DFT results

When a single Ru adatom on Cu(100) with Co in a quarter of its top layer is calculated with GGA-PBEsol (remark: the added element's arrangement is assumed), the place-exchange energy with a surface atom is -0.456 eV.
We ran r²SCAN+rVV10 on a single Ru adatom on Ta(110) with Pd in a quarter of its top layer (remark: the added element's arrangement is assumed) and found that its place-exchange energy with a surface atom is -1.017 eV.
When a single ruthenium atom on the (211) face of tungsten is calculated with GGA-PBEsol, the place-exchange energy with a surface atom is 0.685 eV.